Simulation summary

Calculations on tetragonal Ta₃Mn (space group P4/mmm) with DFT-PBEsol yield a Debye temperature (elastic) of 269.5 K.

With rSCAN, we obtain for monoclinic Cs₂NaInI₄ (space group P2/m) (remark: doubtful: it includes the strain energy of another functional's geometry) an E_form of -1.44 eV per atom.